Calculated properties

Task: estimate the r2SCAN+rVV10 result for C14H18BrNO3 in P-1.
Answer: minimum H–N interatomic distance 1.02 Å, minimum C–H interatomic distance 1.08 Å, minimum C–O interatomic distance 1.21 Å, minimum C–N interatomic distance 1.37 Å, first-neighbor distance r(C–C) 1.38 Å and minimum C–Br interatomic distance 1.91 Å